| formula | functional | remark | result |
|---|---|---|---|
| free-standing 2H-WSe2 monolayer with F at the Se site | r²SCAN+rVV10 | a lower bound, as the guest's own compounds aren't counted; not checked against measurements | formation energy when neutral (W-rich, with F from F2 gas) -1.35 eV; formation energy when neutral (Se-rich, with F from F2 gas) -0.54 eV |
| free-standing 2H-MoS2 monolayer with P at the S site | r²SCAN+rVV10 | not checked against measurements | formation energy when neutral (from black P and α-S) 2.07 eV |